HSE06 hybrid DFT predicts that the (11-20) surface plane of SnCdPb2Te4 (space group R3m) (6.7-Å-thick slab) has an E_surf of 0.33 J/m2.
HSE06 hybrid DFT predicts that the (110) surface plane of PbCa3H2 (space group Cmcm) (20.8-Å-thick slab) (remark: doubtful: it includes the strain energy of another functional's geometry) has an E_surf of 0.85 J/m2.
DFT (PBEsol) gives the (100) surface plane of Ga4P3Sb (space group I-42m) (8.4-Å-thick slab) (remark: doubtful: the cells may differ in a second way, such as a distortion that only some of them made, so their differences needn't come from the stated change) an E_surf of 1.04 J/m2.
HSE06 hybrid DFT gives the (010) surface plane of In5Cu2Sr (space group C2/m) (7.8-Å-thick slab) (remark: doubtful: it includes the strain energy of another functional's geometry) an E_surf of 0.81 J/m2.
HSE06 hybrid DFT gives the (001) surface of Au6In3Sb2 (space group P21/c) (9.8 Å film) (remark: doubtful: it includes the strain energy of another functional's geometry) an E_surf of 0.36 J/m2.
TM predicts that the (10-10) surface of Au5Ag (space group P-62m) (17.2 Å film) (remark: doubtful: it includes the strain energy of another functional's geometry) has an E_surf of 1.44 J/m2.
DFT-LDA predicts that the (10-10) surface plane of InCsBr3 (space group R-3) (7.0-Å-thick slab) (remark: doubtful: it includes the strain energy of another functional's geometry) has an E_surf of 0.28 J/m2.
HISS+SOC gives the (100) surface of AgAlO2 (space group Pna21) (13.4 Å film) (remark: doubtful: it includes the strain energy of another functional's geometry) an E_surf of 1.23 J/m2.